NbRuP (space group Pnma), (010) surface, 5.6 Å film
functional: WC
remark: doubtful: it includes the strain energy of another functional's geometry
surface energy: 2.9 J/m²

(110) Mo3Ta3C4 surface (space group No. 99), film thickness 6.6 Å
functional: PET-OMat-S (machine-learned potential)
surface energy: 1.6 J/m²